Computed values

Cs3GdSb2O6 (P-3m1, #164), gadolinium-155 Mössbauer spectra | r2SCAN meta-GGA | Gd isomer shift relative to the SmPd3 source 0.57 mm/s | signed quadrupole coupling constant (QCC) of Gd 1.07 mm/s | zz component of the Gd electric-field-gradient tensor in its principal axis system 2.44 ×10²¹ V/m² | η of the EFG at Gd 0.00
Sr2PaScAs4 (P2/m, #10) | r2SCAN+rVV10 | calculated smallest valence-to-conduction band separation at the same k-point 0.60 eV | calculated Eg^SOC 0.52 eV
Rh4Al (I4/m, #87) | r2SCAN meta-GGA | bulk modulus B0 248 GPa
SrMnGe2S6 (C2/c, #15) | r2SCAN+rVV10 | occupation n_3d per Mn atom 5.3 | manganese 3d band centre (filled states only, valence band top at zero) -2.41 eV | occupation n_4s per Ge atom 1.2 | germanium 4s band centre (filled states only, valence band top at zero) -10.07 eV | occupation n_4p per Ge atom 2.1 | occupation n_3p per S atom 4.8
NaEuAsS4 (Ama2, #40) | r2SCAN meta-GGA | occupation n_5d per Eu atom 1.3 | occupation n_4f per Eu atom 6.9 | europium 4f band centre (filled states only, valence band top at zero) -0.12 eV | occupation n_4s per As atom 1.4 | arsenic 4s band centre (filled states only, valence band top at zero) -14.07 eV | occupation n_4p per As atom 2.7
CsAu2PS4 (I222, #23) | r2SCAN meta-GGA | r²SCAN bandgap excluding SOC 2.04 eV
Na3YU2Te6 (C2/m, #12) | r2SCAN+rVV10 shifted to the HSE06 gap | refractive index at 589 nm in a direction 28° from the b axis 2.55 | refractive index at 589 nm in a direction 39° from the a axis 2.61 | n(589 nm) at 49° from c 2.59
Sc6PtP2S3 (C2/m, #12) | r2SCAN meta-GGA | Sc 3d partial density of states at the Fermi level per eV per Sc atom 0.75 | Pt 5d partial density of states at the Fermi level per eV per Pt atom 0.12 | P 3p partial density of states at the Fermi level per eV per P atom 0.058 | S 3p partial density of states at the Fermi level per eV per S atom 0.058